Calculations on a neutral Mn-on-Ni antisite (site 2 of 5) in VMnNi14 in P4/mmm (32-atom cell) with r2SCAN meta-GGA (remark: doubtful) yield a mean outward shift of the defect site's first shell of neighbours of 0.028 Å and a largest shift of a host atom of 0.037 Å.
With AM05, we obtain for a neutral He interstitial in cubic BaF2 in Fm-3m (24-atom cell, Ba-rich) (remark: doubtful: it includes the strain energy of another functional's geometry) a formation energy of 0.24 eV.
Calculations on CoPdNi2 in I-4m2 with DFT (PBEsol) yield a longitudinal speed of sound in a polycrystal of 5.894 km/s, a transverse speed of sound in a polycrystal of 3.128 km/s and an elastic Debye temperature of 460.5 K.
Calculations on the Mn_Cu defect in stannite Cu2CdSnTe4 (25% Mn) with PBEsol+DMFT yield a largest lasting moment of a d shell in the paramagnet of 4.782 μB and a largest instantaneous moment of a d shell of 4.806 μB.
Calculations on neutral vanadium on the Ni site (10-fold site) in VNi5In in P4/mmm, tetragonal (28-atom cell) with SOGGA11 yield a density of states within about 0.4 eV of the Fermi level of 0.787 states/eV per atom, a spin polarisation near the Fermi level of 0.76 %, a net spin moment of the cell of 1.475 μB and a largest spin moment on one atom of 0.725 μB.
With r²SCAN-L, we obtain for ordered Hf0.5Ti0.5S1.5Se0.5 in Pm, monoclinic a theoretical band gap of 0.29 eV.
Calculations on ordered Mg1.5Cd0.5SnO3 in Pm, monoclinic with sX-LDA yield a theoretical widest gap near the Fermi level of 1.742 eV and a theoretical gap between filled and empty levels of 1.742 eV.
With vdW-DF2, we obtain for Ta5MoIr6 in Pm, monoclinic (remark: doubtful: it includes the strain energy of another functional's geometry) an energy of mixing from MoIr and TaIr in the Pmma structure of -9.526 meV/atom.